Crystal	Symmetry	Case	Functional	Remark	Result	lab value
rhombohedral NiS	-	-	r2SCAN	The state that began with all its spins parallel has lost its moments, and lies 4.7 meV per spin above this order in r2SCAN, which is far less than parallel spins do in the model. So its spins don't follow the model, and none of these values can be relied on	Neel temperature 199 K; mean field temperature 332 K; Curie Weiss temperature -360 K; magnon bandwidth 349 meV; fastest magnon speed 160 km/s	NiS (B8_1 (NiAs type), P63/mmc): Néel temperature = 263 K (quenched from 700 K, neutron diffraction); NiS (β, NiAs type, P63/mmc): Curie-Weiss temperature = -3000 K (powder, approximate, fit 300-750 K, magnetic susceptibility)
AgMo(SO4)2	C2/m	-	r2SCAN+U	-	net magnetic moment 0.0 μB per atom	-
I41/amd Mo2N(101) on Pnma LaLuO3(111)	-	-	r2SCAN+rVV10	this method failed a lab check: work of separation	work of separation 2.22 J/m²	-
Ag2Ga2Se3S	C2	-	r2SCAN	-	rms displacement at 298 K (Se, a) 0.128 Å; rms displacement at 298 K (Se, b) 0.114 Å; rms displacement at 298 K (Se, c) 0.113 Å; rms displacement at 298 K (S, a) 0.105 Å; rms displacement at 298 K (S, b) 0.117 Å; rms displacement at 298 K (S, c) 0.117 Å	-
Hg2(HF2)F3	Cmcm	-	r2SCAN	-	field gradient Vzz (Hg) 14.0 ×10²¹ V/m²; field gradient's asymmetry (Hg) 0.12; quadrupole coupling size (Hg) 131 MHz; highest NQR line (Hg) 65.6 MHz	-
CoRh4Ga3	Pmmm	-	r2SCAN + spin-orbit coupling	-	magnetic anisotropy constant 0.17 MJ/m³; magnetic anisotropy energy 0.11 meV per magnetic atom	-
Zr-Ni-Rh-Ir compound ZrNiRhIr	Pmmm	-	r2SCAN	-	quadrupole coupling size (Ir) 225 MHz; highest NQR line (Ir) 122 MHz	-
Pbcn Mo2C(010) on P21/c La2Si2O7(001)	-	-	r2SCAN+rVV10	-	shortest distance across 2.07 Å; interface dipole 0.22 eV	-
CuAuO2 (copper gold oxide)	C2/m	-	r2SCAN	-	quadrupole coupling size (Au) 363 MHz; highest NQR line (Au) 185 MHz	-
rhombohedral Ba3As2O8(0001) deposited on SiO2(101) (I-42d)	-	-	r2SCAN+rVV10	-	work of separation 0.14 J/m²; shortest distance across 2.87 Å; interface dipole 0.03 eV	-
ZnMn3O10 (zinc manganese oxide)	P1	-	r2SCAN+U+rVV10	-	hole mass (at 19° from the normal to the ac plane) 50 m_e	-
BaCaO2 (barium calcium oxide)	Pnma	H_i, at the defect's most favorable μ limit	r2SCAN with HSE06 band edges	further charges may be stable	formation energy with Fermi level in mid gap 0.79 eV	-
Rb3TlAu6Se5 (rubidium thallium gold selenide)	P31m	Mössbauer hyperfine parameters of 197Au	r2SCAN+rVV10	-	quadrupole splitting (Au) -4.94 mm/s; field gradient Vzz (Au) -46.4 ×10²¹ V/m²; field gradient's asymmetry (Au) 0.14	-
Rh3AuB (rhodium gold boride)	R-3m	-	r2SCAN	-	field gradient's asymmetry (Rh) 0.36; field gradient Vzz (Au) 8.29 ×10²¹ V/m²; field gradient's asymmetry (Au) 0.00; quadrupole coupling size (Au) 110 MHz; highest NQR line (Au) 54.8 MHz	-
CuIn2AsTe2	I-4m2	-	GW (G0W0@HSE06)	-	calculated least direct gap 0.78 eV	-
Sr3Mg2Cu2As4	P-3m1	Fe on Mg's site	HSE06	-	transition level above valence band (0/-1) 0.70 eV; transition level below conduction band (0/-1) 0.29 eV	-
rhombohedral LaAlO3	-	Ca_La	HSE06	shallow levels aren't counted	highest stable charge 1 e; lowest stable charge -1 e	-
Bi2Se3/GeI2 heterobilayer	-	-	HSE06 with a spin-orbit shift	-	calculated lower sheet's gap 2.665 eV; calculated upper sheet's gap 0.792 eV	-
amorphous Fe68B22Mo10	-	-	r2SCAN	a learned potential made the glass; the density missed its lab check	mean coordination by solid-angle shells 12.145; mean bond length by solid-angle shells 2.492 Å	-
Ca3NbO6 (calcium niobium oxide)	R-3	-	HSE06	-	sizes of the largest moments within atomic spheres (O) 0.23 μB	-
Mn-Pt-Cu compound MnPt12Cu3	P4/mmm	-	r2SCAN + spin-orbit coupling	-	orbital moments (spins along c, Mn) 0.027 μB; orbital moments (spins along a, Mn) 0.030 μB	-
single-layer Bi2Te3 on a ZrSiTe electrode	-	-	r2SCAN+rVV10 with HSE06 band edges	this method failed a lab check: a barrier's change between two contacts, against spectra	electron barrier -0.249 eV; hole barrier 0.687 eV	-
Hf-Au-Ga compound Hf4AuGa3	Pmm2	-	r2SCAN	-	field gradient Vzz (Au) -12.9 ×10²¹ V/m²; field gradient's asymmetry (Au) 0.03; quadrupole coupling size (Au) 170 MHz; highest NQR line (Au) 85.2 MHz	-
Cs2LiTiSb2 (cesium lithium titanium antimonide)	Ibam	-	r2SCAN+rVV10 shifted to the HSE06 gap	-	direct absorption at 589 nm 9.1 per μm	-
Sr2Zn2O2TeS	P3m1	-	r2SCAN	-	hole polaron mass 1.2 m_e	-
BaHfOS2	P4/mmm	-	HSE06 + spin-orbit coupling	-	undoped Seebeck coefficient (a, 900 K) -683 μV/K; undoped Seebeck coefficient (c, 900 K) 186 μV/K	-
Pb2EuS3 (lead europium sulfide)	P-3m1	-	r2SCAN+rVV10	-	spin polarisation at Fermi level 99 %	-
ZnGeAsP	R3m	-	r2SCAN	-	rms displacement at 298 K (P, c) 0.095 Å; rms displacement at 298 K (P, perpendicular to c) 0.094 Å	-
CrCoAs2 (chromium cobalt arsenide)	Pmn21	-	r2SCAN + spin-orbit coupling	-	magnetic anisotropy constant 0.12 MJ/m³; magnetic anisotropy energy 0.024 meV per magnetic atom; magnetic anisotropy field 0.48 T; magnetic hardness parameter 0.61; bound on the energy product 84 kJ/m³	-
La-Fe-Al compound LaFe4Al	Cmmm	-	r2SCAN	-	universal anisotropy index 0.57	-
FeRhF6 (iron rhodium fluoride)	P-31c	-	r2SCAN + spin-orbit coupling	-	orbital moments (spins along c, Fe) 0.021 μB; orbital moments (spins along [1 −1 0], Fe) 0.022 μB	-
LaOs4Sb12	Im-3	-	revTPSS	-	formation energy -0.2 eV per atom	-